We ran r²SCAN on LaTa2O5N (Pnma) and found that its K0 is 177 GPa.

We ran r²SCAN on orthorhombic Sr5O4Te (Cmmm) and found that its formation enthalpy is -2.73 eV atom⁻¹.

We ran r²SCAN on hexagonal SrBeGeO4 (P6_3) and found that its crystallographic density Dx is 4.34 g cm⁻³, its formation energy ΔEcp relative to the most competing phases is 20 meV atom⁻¹ and its cohesive energy (E_coh) is 5.59 eV atom⁻¹.

We ran r²SCAN on tetragonal Sc3NiPd2 (P4/mmm) and found that its average volume per atom is 17.1 Å³ per atom.

We ran r2SCAN+rVV10 on HgIn2GaSnP5 (C2) and found that its average volume per atom is 24.1 Å³ per atom.

We ran r²SCAN on monoclinic AgAu2 (P2/m) (no spin) and found that its average volume per atom is 17.4 Å³ per atom.

We ran r²SCAN on triclinic AgGe20O36 (P-1) and found that its crystallographic density Dx is 5.96 g cm⁻³, its formation energy ΔEcp relative to the most competing phases is 43 meV atom⁻¹, its cohesive energy (E_coh) is 4.88 eV atom⁻¹ and its total DOS at the Fermi energy is 0.03 per eV per atom.

We ran r²SCAN on the (010) facet of orthorhombic BiTaO4 and found that its semi-local DFT electron affinity (EA) is 1.66 eV and its ionization potential (semilocal DFT) is 5.26 eV.

We ran r²SCAN on potassium beta-alumina (KAl11O17) and found that its formation enthalpy is -3.25 eV atom⁻¹.

When Ni3Pt13Cu2 (Cmmm) is calculated with r²SCAN, the average volume per atom is 14.2 Å³ per atom.

When CuBSe2 (C222) is calculated with r2SCAN+rVV10, the average volume per atom is 16.7 Å³ per atom.

When tetragonal AgMgBeAlTe4 (I-4) is calculated with r2SCAN+rVV10, the crystallographic density Dx is 4.90 g cm⁻³, the formation energy ΔEcp relative to the most competing phases is 16 meV atom⁻¹ and the cohesive energy (E_coh) is 3.38 eV atom⁻¹.